With hybrid DFT (HSE06), we obtain for AlRh$_2$Cd in Fm-3m a mean atomic volume of 15 Å3/atom. Calculations on GaPt$_7$ in Fm-3m with PET-OMat-S (machine-learned potential) yield a mean atomic volume of 15 Å3/atom. With MN15-L, we obtain for Ca2O2Cl3 in C2/m (-1% uniaxial strain along [100]) a DOS within ~0.2 eV of E$_F$ of 0.579 states/eV per atom. With hybrid DFT (HSE06), we obtain for W2NiSi in P4/mmm a calculated band gap E$_g$ of 0.0 eV.